Computed values

1. Mn2Au4Pd3 (C2/m): HISS (remark: not the ground state) magnetic moment per atom 1.1 Bohr magnetons per atom
2. Zr3NO (R-3), +3.38% shear strain between [1-100] and [0001]: r²SCAN average nearest-neighbor distance 2.242 Å, minimum first-shell coordination distance d$_{min}$ of N 2.223 Å, distance from nitrogen to the furthest atom in its first coordination sphere 2.317 Å
3. MoMnSe$_{4}$ (C2/m), with the lattice vectors of CrMnSe$_{4}$: LDA magnetic moment per atom 0.5 Bohr magnetons per atom
4. hexagonal Ni2In (P63/mmc): r²SCAN cell parameter a 4.263 Å, c-axis lattice parameter 5.186 Å, calculated density 9.449 g/cm^3, average nearest-neighbor distance 2.505 Å [experiment: a = 4.18, c = 5.15 Å (NiAs type, composition may deviate from nominal)]